r²SCAN+rVV10 gives a F interstitial defect (Fᵢ) in wurtzite cadmium monosulfide (P6₃mc) a shortest F–S bond length, q = +1 of 1.69 Å.